compound; space group; system; theory; remark; result
RbSnCl3; P2_1/m, monoclinic; -; DFT (PBEsol); -; m_e* 3.06 m_e
BaCd2SbBi; P3m1; (11-20) surface, 4.9 Å film; DFT (PBE); -; "mean nearest-neighbor separation 3.016 angstrom; slab thickness between the outermost nuclei 3.143 angstrom; minimum nearest-neighbour distance 2.856 angstrom"
Ge5Sn(11-20) slab; P3m1, trigonal; 8.2 Å slab, dangling bonds saturated with H; DFT (PBEsol); -; "centre-to-centre vertical distance between the film's highest and lowest atoms other than hydrogen 6.445 angstrom; minimum pair distance r_min (H atoms omitted) 2.440 angstrom"
Zr2Ir; I4/mcm; (101) surface, 6.4 Å film; DFT-LDA; doubtful: it includes the strain energy of another functional's geometry; specific surface energy 2.08 J m-2
HfVO4; Cmmm, orthorhombic; -; MACE-MPA-0 (machine-learned potential); -; volume 11.6 Å³/atom
W6Mo; R-3; -; EAM (force field); -; incompressibility 303 GPa
Sb2Te3; -; Br(Te) (6-fold site) in a sheet, Br doping level: 8.33%; DFT (PBE); -; WF 4.12 eV
Ge2NPO(010) slab; Cc, monoclinic; t_film = 6.2 Å; AM05; -; electron affinity χ 4.11 eV
Bi4SeS5; Pm, monoclinic; two-dimensional (2D) nanosheet, 3L; HSE06@PBE; doubtful; valence band maximum below the vacuum level 5.83 eV
TiMoCo6; P-6m2, hexagonal; -; r²SCAN+rVV10; -; DOS within ~0.4 eV of E_F 0.968 states/eV per atom
Sc2InGa2N5; R3m, rhombohedral; Cd(Ga) (site 2 of 2), 1 out of 8; r2SCAN meta-GGA; -; "lattice parameter along the a axis 3.175 angstrom; c 38.11 angstrom; average nearest-neighbor distance at the 6-coordinate dopant site 2.306 angstrom; relative change in mean atomic volume 1.875 %"
ZrMo3Te8; Pm, monoclinic; -; r²SCAN+SOC; doubtful: it includes the strain energy of another functional's geometry; ΔE_f -0.37 eV atom⁻¹
TaTiSe4; P-6m2, hexagonal; Ti(Ta)^{×}, cell size N_atoms = 24; PBE+D3(BJ); -; DOS within ~0.4 eV of E_F 0.569 states/eV per atom
Sn4S4Te3Se; -; two-dimensional (2D) nanosheet; DFT (PBEsol); doubtful; WF 5.52 eV
C15 ZrV2; -; neutral vanadium-on-Zr antisite defect, cell size N_atoms = 24; r²SCAN+rVV10; -; DOS within ~0.4 eV of E_F 1.802 states/eV per atom
InSb3Se3Te3; P1; neutral Se-on-Sb antisite (site 3 of 3), 30-atom cell; PBE+D3(BJ); -; calculated highest occupied to lowest unoccupied eigenvalue gap 0.000 eV